DFT results

compound, symmetry, case, functional, remark, ionization potential [eV], experiment
Ca4ZnO5, #79, "(1 0 0) facet, thickness t = 11.0 Å", r²SCAN, -, 4.20, -
C, #227, "(1 1 1) facet, 10.3 Å film with H-terminated surfaces", PBEsol, -, 3.58, -
Ba2SrS3, P-3m1, "(10-10) surface, 15.2 Å film", HLE17, -, 4.48, -
AsP, #11, "2D sheet, 3-layer-thick film", HSE06+D3(BJ), -, 5.41, -
Sr3SSe2, #71, "(0 1 0) facet, thickness t = 12.3 Å", r²SCAN, -, 4.69, -
Re2SSe2Te, #2, "2D sheet, 2-layer-thick film", vdW-DF3-opt2, -, 5.24, -
ZrP2O6F2, #164, "2D sheet, 1L", HSE06+D3, -, 9.23, -
RbAuCdS2, #54, "(0 0 1) facet, thickness t = 3.5 Å", vdW-DF3-opt1, -, 5.07, -
α-NaSbS2, -, "(0 0 1) facet, thickness t = 8.5 Å", HSEsol, -, 5.12, -
Ba2VO4, #139, "(0 0 1) facet, thickness t = 13.3 Å", r²SCAN, -, 1.04, -
corundum-type In2O3, #167, "(11-20) facet, thickness t = 11.0 Å", LDA, -, 6.92, In2O3 (Ia-3): ionisation energy 8.15 eV
ordered Hg0.75Zn0.25Se, #121, "(1 0 0) facet, thickness t = 9.0 Å", r²SCAN, -, 6.15, -
YLuS3, #63, "(1 1 0) facet, thickness t = 7.1 Å", HSE06, -, 6.05, -
InGa3Se4, -, "neutral Se vacancy (site 2 of 4) in a sheet, 32-atom cell", HISS, doubtful, 6.20, -
YScCS, #160, "(11-20) facet, thickness t = 3.6 Å", HSE06, -, 3.94, -
KLiCu2Cl4, I222, "(001) surface, 12.0 Å film", HSE06, -, 6.33, -